1. BeCdHgSe3 in P3m1, (0001) in-plane biaxial strain of +1%: PET-OMat-S (machine-learned potential) total energy per atom referenced to zero strain 1.228 meV per atom, average in-plane normal stress (+ tensile, − compressive) 0.747 GPa
2. chalcopyrite magnesium silicon nitride in I-42d, (001) in-plane biaxial strain of -1.2%: PET-OMAD-S (machine-learned potential) total energy per atom referenced to zero strain 1.610 meV per atom, average in-plane normal stress (+ tensile, − compressive) -1.968 GPa